{"formula": "solid Mo2(C8H18N2)3 (C8H18N2 has SMILES CC(C)[N-]CC[N-]C(C)C)", "case": "molecular crystal, SG C2/c, 2 f.u./primitive cell", "xc": "PBE0-D4//rev-vdW-DF2", "remark": "the same calculation in rev-vdW-DF2 missed its lab check on differences between like compounds", "ΔE_sub (static, no vibrations) [kJ/mol]": 122.8, "heat of sublimation at 298 K (approximated as static energy − 2RT) [kJ/mol]": 117.8, "dispersion component (D4) of the static energy of sublimation [kJ/mol]": 146.5}
{"formula": "an O vacancy with added H near the interface of amorphous Al2O3 on amorphous InGa3Zn2O8", "case": "2.0 Å into the amorphous Al2O3 from interface 1", "xc": "r²SCAN", "remark": "one site in one model; includes a wider rearrangement of the stack; an unsure charge correction; a lower structure may be missing; the passivant doesn't stay bonded at the defect; binding against interstitial H probably comes from the glass's unlike sites, not an attraction; not checked against measurements", "binding energy of H relative to interstitial H at 4.1 Å into the amorphous Al2O3, positive for bound, E_F at the a-InGa3Zn2O8 midgap [eV]": 1.10}
{"formula": "process e⁻ + GeCl3(OCH2CF3) → GeCl3 + OCH2CF3⁻ (dissociative attachment, gas phase)", "xc": "PBE0-D3(BJ)//ωB97X-D3(BJ)", "remark": "not checked against measurements", "reaction threshold energy from thermochemistry at 0 K [eV]": 1.08}
{"formula": "dissociative electron capture by gaseous Ru(C4H6)(CO) to form the Ru(C4H6)⁻ anion and neutral CO", "case": "ligand: butadiene", "xc": "ωB97M-V//ωB97X-D3(BJ)", "remark": "not checked against measurements", "reaction threshold energy from thermochemistry at 0 K [eV]": 1.82}
{"formula": "interstitial F in amorphous Ga2O3", "case": "Fermi level at the conduction band minimum, against ½F2", "xc": "HSE06 (relaxed in HSE06)", "remark": "a learned potential made the glass; not checked against measurements", "site-to-site variation (standard deviation) of ΔH_f for the defect with charge -1 [eV]": 0.25}
{"formula": "gas-phase ion-pair formation e⁻ + InMe2(NC4H8) → InMe2⁻ + NC4H8⁺ (rearranged) + e⁻", "case": "ligand: pyrrolidino", "xc": "B2GP-PLYP-D3(BJ)//ωB97X-D3(BJ)", "remark": "not checked against measurements", "reaction threshold energy from thermochemistry at 0 K [eV]": 6.65}
{"formula": "α-quartz SiO2", "sg": "P3221", "case": "P on Si's site next to a vacancy of O, charge -1, atom: P with 2 O at 1.67 to 1.68 Å and 1 Si at 2.33 Å, part of the defect", "xc": "HSE06 ΔSCF on r2SCAN geometries", "remark": "such values missed their lab check, which had only other elements", "P 2p core-level binding energy shift relative to substitutional P on the Si site in charge state +1 [eV]": -6.58}
{"formula": "transition state for N diffusion into Cu(111)", "case": "between the most favorable site in the first 2.15 Å below the surface and the most favorable one 2.15–4.3 Å down, 2.0 N atoms/nm²", "xc": "rev-vdW-DF2", "z(N) − z(top atoms of clean surface) [Å]": -1.94, "distance between N and the closest Cu atom [Å]": 1.78, "q_Bader(N) [e]": -0.98}
{"formula": "a-In2O3", "case": "In atom (bonded to 5 O; 2.74 Å from the defect) at an O vacancy holding one H (charge +1; as H on metal; the missing O was bonded to 3 In; nearest metals In at 1.6 Å, In at 2.2 Å, In at 2.4 Å, In at 3.1 Å and In at 3.8 Å)", "xc": "HSE06 on r2SCAN geometries", "remark": "such values missed their lab check, which had only other elements; a learned potential made the glass; includes a lasting rearrangement of the glass", "¹¹⁵In NMR quadrupolar coupling parameter C_Q [MHz]": -147}
{"formula": "CH3N(CH3)CH2CN(CH2)CH3* dissociation to CH3N(CH3)CH2CN(CH)CH3* + H* on the CoAl(110) surface exposing both Al and Co", "xc": "r2SCAN+rVV10//rev-vdW-DF2", "remark": "not checked against measurements; the slab's lower magnetic state isn't used", "ΔE of reaction with adsorbates at infinite separation [eV]": -0.46}
{"formula": "bare W(110) slab", "case": "tetrakis(dimethylamido)hafnium adsorbed on a full inhibitor layer of butanoic acid (bound by nPrCOOH → C4H7O* + O* + ½ H2; 4.0 per nm²), 1.48 nm² surface unit cell, gas-phase pressure of 10 Pa", "xc": "transition-state theory on rev-vdW-DF2//r2SCAN+rVV10", "remark": "not checked against measurements; with estimated vibrations", "log10 θ_mol,eq (fractional, non-reactive) at 250 °C": -8.6}
{"formula": "interstitial H near the interfaces of the HfO2/SiO2 stack on Si(110)", "case": "1.7 Å into the amorphous SiO2 from interface 4, the lower (110) face of Si against SiO2, bonded to 1 O at charge +1, bonded to 2 Hf at charge -1", "xc": "HSE", "remark": "one site in one model; its depth differs with its charge; this method missed its lab check; includes rebonding", "1D configuration coordinate offset ΔQ, charge states +1/-1 [amu^½ Å]": 10.4}